At the vdW-DF-C09 level, Mg2Pd5Ag2Au3 (space group C2/m) (remark: doubtful: it includes the strain energy of another functional's geometry) shows a ΔEf of -0.34 eV per atom.

At the DFT-HSE06 level, a (100) slab of Ga5Al7 (space group C2/m) (6.6 Å film) shows an electron work function of 4.30 eV.

According to DFT-PBEsol, a (11-20) slab of BaRuPtO6 (space group P312) (10.5 Å film) has a largest single-site spin moment (m_max) of 1.167 μB.

According to optB88-vdW, neutral hydrogen at an interstitial site (H(i)) in Y2MnSnO6 (space group R3) (40-atom cell) has a total spin moment ms of the cell of 19 μB and a largest single-site spin moment (m_max) of 4.486 μB.